First-principles data

[transition-state theory on optB88-vdW//r²SCAN+rVV10 (no better than guessing on published processes)] bare W(110) versus amorphous SiO2 with 4.1 OH per nm², initial uptake of (cyclopentadienyl)tris(dimethylamido)hafnium after the inhibitor trichloro(propyl)silane (100 Pa; a full layer wherever it stays), precursor at 10 Pa (remark: r2SCAN+rVV10 missed its lab check on sticking probabilities; first steps on ideal surfaces, not a film's selectivity; one patch of a glass that a learned potential made; the slab has a lower form; this approach missed its lab check on selectivity; uptake on W(110) is rough): log10 of the ratio of the uptake rate on W(110) to that on SiO2 at 150 °C = -4.2, log10 of the ratio of the uptake rate on W(110) to that on SiO2 at 250 °C = -5.5